formula  space group  case  method  remark  result
Sr2RuGa  R3m, no. 160  -  HSE06  -  minimum optical phonon frequency ω_min at the Γ point (imaginary modes negative) 70.74 cm-1
Ti2CO  P-3m1, no. 164  -  SevenNet-0 (machine-learned potential)  -  minimum optical phonon frequency ω_min at the Γ point (imaginary modes negative) 72.54 cm-1
Sr2Cr3As2O2  I-4m2, no. 119  pressurized to 12 GPa  PBEsol  -  minimum optical phonon frequency ω_min at the Γ point (imaginary modes negative) 78.44 cm-1
RbGeH2  C2  -  r2SCAN  -  minimum optical phonon frequency ω_min at the Γ point (imaginary modes negative) 54.09 cm-1; average high-frequency dielectric constant 3.277; n_avg (long-wavelength limit, mean over directions) 1.810
MgCu2SnSe3Te  Cm  -  PBEsol  -  minimum optical phonon frequency ω_min at the Γ point (imaginary modes negative) 48.17 cm-1
TiPtTe4  P-3m1  -  r2SCAN+rVV10  -  minimum optical phonon frequency ω_min at the Γ point (imaginary modes negative) 28.81 cm-1
CsGeSb  P3m1, no. 156  -  MACE-MPA-0 (machine-learned potential)  -  minimum optical phonon frequency ω_min at the Γ point (imaginary modes negative) 64.66 cm-1
BeCd4S2Se3  Imm2  -  r2SCAN  -  minimum optical phonon frequency ω_min at the Γ point (imaginary modes negative) 31.32 cm-1; average high-frequency dielectric constant 6.021; n_avg (long-wavelength limit, mean over directions) 2.454
ordered Mg0.25Cd0.75Te  P3m1, no. 156  +2% [1-100] uniaxial strain, lateral dimensions fixed  HSE06  -  minimum optical phonon frequency ω_min at the Γ point (imaginary modes negative) 25.66 cm-1
CdSiPBi  I212121, no. 24  ε_[010] = +2.4%, uniaxial  BEEF-vdW  -  minimum optical phonon frequency ω_min at the Γ point (imaginary modes negative) 24.63 cm-1
SrZn2N2  P-3m1, no. 164  -  PBEsol  -  minimum optical phonon frequency ω_min at the Γ point (imaginary modes negative) 129.2 cm-1
TiCoGe  P63/mmc  -  PET-OMat-S (machine-learned potential)  -  minimum optical phonon frequency ω_min at the Γ point (imaginary modes negative) -80.26 cm-1
MgPt5As  P4/mmm, no. 123  -  vdW-DF-C09  -  minimum optical phonon frequency ω_min at the Γ point (imaginary modes negative) 70.80 cm-1
InAlPSb  P3m1  -  PBEsol  -  minimum optical phonon frequency ω_min at the Γ point (imaginary modes negative) 46.53 cm-1; lattice thermal conductivity (κxx + κyy + κzz)/3 at room temperature 27.45 W/m-K; lattice thermal conductivity perpendicular to the c axis at room temperature 29.23 W/m-K; c-axis κ_lat at room temperature 23.90 W/m-K; average κL at room temperature (isotopically pure) 27.69 W/m-K
Ba3La4O9  R32, no. 155  -  PBEsol  -  minimum optical phonon frequency ω_min at the Γ point (imaginary modes negative) -33.03 cm-1; average high-frequency dielectric constant 4.350; n_avg (long-wavelength limit, mean over directions) 2.086; optical birefringence (extraordinary minus ordinary) -0.015
V2Pd  Fmmm  -  PET-MAD-S 1.6 (machine-learned potential)  doubtful: it relaxed to a cell whose proportions differ from the given one's by over 8%  minimum optical phonon frequency ω_min at the Γ point (imaginary modes negative) 30.15 cm-1
WAu5  Cmmm, no. 65  fixed WIr5 cell  r2SCAN  -  minimum optical phonon frequency ω_min at the Γ point (imaginary modes negative) 111.7 cm-1
V2MoCr  F-43m  +3% biaxial strain in the (001) plane, other dimensions held  HSE06  -  minimum optical phonon frequency ω_min at the Γ point (imaginary modes negative) 219.8 cm-1
SrPtAuIn  R3m, no. 160  -  PBEsol  -  minimum optical phonon frequency ω_min at the Γ point (imaginary modes negative) 63.51 cm-1; phonon resistivity ρph perpendicular to c at room temperature 11.65 uOhm cm; phonon-limited resistivity along the c axis at room temperature 48.34 uOhm cm; λ 0.441; 300 K electron mean free path 8.707 nm
Sc2CuAgSn2S6  Cm, no. 8  +2% [100] uniaxial strain, lateral dimensions fixed  PBEsol  -  minimum optical phonon frequency ω_min at the Γ point (imaginary modes negative) 31.19 cm-1
MgMnPt4Au2N2  I4/mmm, no. 139  -  r2SCAN  not the ground state  minimum optical phonon frequency ω_min at the Γ point (imaginary modes negative) 30.04 cm-1
WMo3S8  P-6m2  +3.38% shear strain between [1-100] and [0001]  r2SCAN+D3(BJ)  -  minimum optical phonon frequency ω_min at the Γ point (imaginary modes negative) 14.01 cm-1
In3RhGa2  Immm  on the lattice of Mg3RhGa2  r2SCAN  -  minimum optical phonon frequency ω_min at the Γ point (imaginary modes negative) 32.33 cm-1
LuNbO4  Cmc21, no. 36  -  MACE-MPA-0 (machine-learned potential)  -  minimum optical phonon frequency ω_min at the Γ point (imaginary modes negative) 66.84 cm-1